First-principles data

Formula	Functional	Remark	Transition-state Mo–H bond length for the bond being broken [angstrom]	Absolute value of the transition-state imaginary frequency, frozen slab [1/cm]	net Bader charge on the adsorbate in the activated complex [e]	Zero-point energy correction to the forward activation energy [eV]
the reaction MoHCl3* → MoCl3* + H* on Mo(110)	rev-vdW-DF2	further bonds break past the saddle	2.50	543	-1.58	-0.05